First-principles data

| Formula | Symmetry | Functional | Result |
|---|---|---|---|
| BaCd2 | Imma, no. 74 | rev-vdW-DF2 | volume 31.2 Å³ per atom |
| LuRh6SiAs3 | P-6m2 | r2SCAN meta-GGA | share of sunlight that a flat surface absorbs 48 %; plasmonic quality −ε1/ε2 at 633 nm 0.00; reflectance at 633 nm 51 %; transmittance of daylight through a film 10 nm thick 21 % |